Ca1 F6 Sn1 (space group R-3); r²SCAN+rVV10; magnetic moment 0.00 μB per atom
Si6 Ti2 W1 (space group C222); DFT (r2SCAN); magnetic moment 0.00 μB per atom
KRuO4 (space group I41/a); DFT (r2SCAN); magnetic moment 0.00 μB per atom
Cu1 Fe1 Na2 O4 (space group P2/m); r²SCAN+U; magnetic moment 0.00 μB per atom